Calculated properties

When Vac_S (q = 0) (site 1 of 7) in MgCd2Zn4S7 (Cm, #8) (28-atom cell, μi = μi(pure element)) is calculated with WC (remark: doubtful: it includes the strain energy of another functional's geometry), the ΔEf is 4.7 eV.